Calculated properties

[r2SCAN meta-GGA] Ru replacing Cu at the coincident-site interface formed by Al-terminated θ-CuAl2(001) and Ta-terminated WC-type TaN(0001), solute coverage 1 atom per 1.08 nm², 3:15 coincidence cell, 15° rotation, TaN strained 0.1% and -3.7% (remark: not checked against measurements; an idealized interface, with no sites tried inside the TaN; the host has moments that may be an artifact; the conductor would break within itself first; the fracture surfaces are metastable): energy to move a solute from a substitutional site in bulk CuAl2 to the CuAl2 fracture surface (negative if bound) = -0.86 eV